Calculated properties

- Nb<sub>4</sub>IrPd<sub>3</sub>Si<sub>4</sub> (Pm), aluminum replacing silicon (site 4 of 4), 1-in-8 replacement: DFT-r2SCAN electronic density of states near the Fermi level (within about 0.4 eV) 0.480 states/eV per atom
- VSi2 (I4/mmm): DFT-HSE06 electronic density of states near the Fermi level (within about 0.4 eV) 0.322 states/eV per atom
- NbMn<sub>4</sub>In (F-43m), lead replacing indium, 1-in-4 replacement: DFT-r2SCAN (remark: doubtful) electronic density of states near the Fermi level (within about 0.4 eV) 0.721 states/eV per atom, spin polarization near the Fermi level -24.53 %, total magnetization of the cell 21.68 μ_B, maximum local spin moment 3.653 μ_B
- Ag<sub>2</sub>Cu<sub>3</sub>Al<sub>8</sub> (Cmmm): AM05 electronic density of states near the Fermi level (within about 0.4 eV) 0.255 states/eV per atom